DFT results

With r2SCAN+rVV10, we obtain for CsTlZn2Cl8 (R-3, #148) an electron DOS effective mass of 1.2 m_0, a conduction-band effective DOS at room temperature of 3.2e+19 cm⁻³, an energy separation to the next conduction band of 3.42 eV, a mh* of 6.7 m_0, a hole density-of-states effective mass of 12 m_0 and an effective valence band density of states (300 K) of 1e+21 cm⁻³.
With r2SCAN, we obtain for K5HF4 (C2/m, #12) an electron DOS effective mass of 0.92 m_0, a conduction-band effective DOS at room temperature of 2.2e+19 cm⁻³, an energy separation to the next conduction band of 0.93 eV, a mh* of 6.8 m_0, a hole density-of-states effective mass of 14 m_0 and an effective valence band density of states (300 K) of 1.3e+21 cm⁻³.
Calculations on RbK2YV2O8 (P-3m1, #164) with r2SCAN yield an electron DOS effective mass of 2.8 m_0, a conduction-band effective DOS at room temperature of 1.1e+20 cm⁻³, an energy separation to the next conduction band of 0.00 eV, a mh* of 3.5 m_0, a hole density-of-states effective mass of 10 m_0 and an effective valence band density of states (300 K) of 8e+20 cm⁻³.
With r2SCAN+rVV10, we obtain for CsLiBeCl4 (P21/m, #11) an electron DOS effective mass of 0.42 m_0, a conduction-band effective DOS at room temperature of 6.7e+18 cm⁻³, an energy separation to the next conduction band of 0.42 eV, a mh* of 2.0 m_0, a hole density-of-states effective mass of 4.9 m_0 and an effective valence band density of states (300 K) of 2.8e+20 cm⁻³.